DFT results

Compound	Symmetry	Case	Theory	Remark	Result
zinc blende ZnSe	-	P_Zn, charge +1, no free-carrier scattering	r²SCAN + T-matrix and Boltzmann transport	this method missed its lab check on dopants that give free carriers; the defect's scattering is probably a little low	kL (300 K, defect conc. 1e17 cm⁻³) 18.1 W/(m K); kL (300 K, defect conc. 1e18 cm⁻³) 17.4 W/(m K); 300 K lattice thermal conductivity at a defect density of 1E19 cm-3 14.4 W/(m K); lattice heat conductivity for 1 × 10²⁰ defects per cubic centimetre at 300 K 8.27 W/(m K); lattice thermal conductivity κL (300 K, 1e21 defects/cm³) 2.91 W/(m K)
amorphous Si3N4 with 4.3 NH2 and 4.3 NH per nm²	-	band of the Si-N stretch of NH2 bonded to Si (mixed with the motion of the slab's own bonds; the higher in wavenumber of 2 such; one mode per cell) at the reacting site after the step N-H* + HfCl4 → N-HfCl3* + HCl, 1.2 nm² cell	DFT-PBEsol	not checked against measurements; one small patch, and a learned potential made the glass; the product may have lower forms; rough, from few k-points	IR band intensity per simulation cell (sum over both field directions parallel to the surface) 350 km/mol
HfC	Fm-3m	Ca migration by the vacancy mechanism, on Hf's site, paired with a vacancy of Hf	RPBE on r²SCAN geometries	not checked against measurements	vacancy–solute binding energy, positive for attraction 1.52 eV
beta-gallium oxide	C2/m	W_Ga, charge +1, spin 1, on the Ga site with 6 O at a mean 2.00 Å, about C1 symmetry, nucleus: Ga with 4 O at 1.82 to 1.86 Å, 3.41 Å from the atom with the most spin	DFT-HSE06	the isotropic part lacks core polarization	Fermi contact term for ⁶⁹Ga 32.8 MHz; dipolar hyperfine coupling T(⁶⁹Ga) (A∥ = A_iso + 2T) 1.61 MHz
4H-SiC	P63mc	Si on C's site next to interstitial H, on the hexagonal site of C, net spin 0 μB at charge +1 and 1 μB at charge 0, in a metastable form at charge +1	DD-r²SCAN	one charge is never the lowest (negative U)	E(0/+1) - E_VBM 2.11 eV; E_CBM - E(0/+1) 1.39 eV
rutile tin dioxide	-	N_O, net spin 1 μB at charge +4 and 2 μB at charge +3, in a metastable form at charge +4	DFT-HSE06	it has rearranged away from the named sites; the same atoms are lower as another defect; one charge is never the lowest (negative U); an unsure charge correction; from an extrapolated curve; such values missed their lab check	E(q = +4, Req of q = +3) − E(q = +4, Req of q = +4) 2.40 eV; E(q = +3, Req of q = +4) − E(q = +3, Req of q = +3) 3.83 eV
zinc blende gallium phosphide	-	nearest-neighbor O_P–Hᵢ pair, charge +2	DFT-r2SCAN	such values missed their lab check, which had only other elements; one k-point can split like atoms by about 0.3 eV	mean initial-state Ga 2p binding energy shift of 2 atoms at 2.2 Å from the defect centre, relative to the pristine crystal 1.06 eV; initial-state Ga 2p BE shift vs. pristine bulk (one atom, 2.9 Å from defect center) 1.30 eV; mean initial-state P 2p binding energy shift of 2 atoms at 3.2 Å from the defect centre, relative to the pristine crystal 0.50 eV; initial-state P 2p BE shift vs. pristine bulk (one atom, 3.3 Å from defect center) 0.80 eV; initial-state Ga 2p BE shift vs. pristine bulk (one atom, 3.7 Å from defect center) 1.31 eV; initial-state Ga 2p core-level binding-energy shift relative to the perfect crystal (single atom 3.8 Å from the defect center, lower value of the 2 inequivalent sites at that distance) 0.41 eV
step SiH₂Cl₂* → SiH₂Cl* + Cl* on Si-precovered CsCl-type RuSi(110) (Ru/Si termination, 14.4 Si nm⁻²)	-	0.97 nm² cell	RPBE//rev-vdW-DF2	-	transition-state energy referenced to the vapour-phase reactant 1.42 eV